At the r2SCAN ΔSCF on r2SCAN+rVV10 geometries level, a surface Zr atom (bonded to 6 O, and to N of the adsorbate; 1.0 Å below the adsorbate-free surface's top heavy atom; one of 3 alike) beside the adsorbed product of the step Hf(NEtMe)4 → Hf(NEtMe)3* + NEtMe* on bare monoclinic ZrO2(-111) (coverage 0.75 per nm²) (remark: its lab check passed, but had no case like this; the product may have lower forms; less sure for a transition metal in a compound) shows a Zr 3d5/2 chemical shift referenced to the substrate's own Zr 3d5/2 line of -0.08 eV, a Zr 3d5/2 XPS shift due to initial-state effects, measured from the substrate's own peak of -0.02 eV and a Zr 3d5/2 XPS shift due to final-state effects, measured from the substrate's own peak of -0.06 eV.